Simulation summary

Formula & Symmetry & Theory & Logarithmic volume derivative of the magnetic moment & Hydrostatic bulk modulus [GPa] \\
\hline
Ru$_2$Y$_2$Zn & No. 71 & r2SCAN & 4.63 & 108 \\